formula  symmetry  system  functional  remark  result
orthorhombic ordered BaSi0.5Ge1.5  Imm2  -  DFT (PBEsol)  -  cell volume per atom 26.8 A^3/atom
tetragonal AgCu4Zn5  P4/mmm  -  r²SCAN+D3(BJ)-ATM  -  enthalpy of formation -0.09 eV/atom
tetragonal ordered Cu2Si0.25Ge0.75  I4mm  -  r2SCAN meta-GGA  -  density ρ 7.818 g/cc; mean nearest-neighbor separation 2.421 angstrom; cell length a 5.208 angstrom; c 11.81 angstrom; average nearest-neighbor distance around Ge (CN = 9) 2.554 angstrom; average nearest-neighbor distance around Si (CN = 9) 2.524 angstrom
trigonal GaBN2 (11-20)  P3m1  film thickness 8.6 Å  AM05  doubtful: it includes the strain energy of another functional's geometry  surface energy σ 0.65 J m⁻²
monoclinic IrPtNi2Al4  Cm  substitutional Cu on the Ni site (CuNi) (next to 8 Al, 4 Ir, 1 Ni and 1 Pt), site fraction 1/8  r²SCAN+rVV10  -  mean density of states in a window of roughly ±0.4 eV centred on EF 0.394 states/eV per atom
orthorhombic Ti5Tl3  Cmmm  -  DFT (PBEsol)  -  mean density of states in a window of roughly ±0.4 eV centred on EF 1.258 states/eV per atom; spin polarization near EF -1.21 %; largest on-site spin moment 0.316 μ_B
tetragonal VNi (100)  P4/nmm  film thickness 8.8 Å  MVS  -  work function 4.16 eV
rhombohedral ordered In0.4Al0.6P (11-20)  R3m  film thickness 8.0 Å  revTPSS  -  electron affinity (EA) 4.11 eV
Pt5Cu7  P3m1  Ga substituting for Pt (site 2 of 5), 6.67% Ga  DFT-LDA  -  mean density of states in a window of roughly ±0.4 eV centred on EF 0.486 states/eV per atom
hexagonal La5CuBi3  P6_3/mcm  substitutional Co on the Cu site (CoCu), site fraction 1/4  DFT (PBEsol)  doubtful  ΔE_sub 0.21 eV
KPtF6  R-3  (11-20) surface, 3.7 Å film  r2SCAN meta-GGA  -  work function 8.54 eV
trigonal Hf2ZrTi2S10  P-3m1  neutral F at an interstitial site (F_{i}), pure-element reservoirs, 45-atom supercell  r²SCAN+rVV10+SOC  doubtful: it includes the strain energy of another functional's geometry  defect formation energy -1.11 eV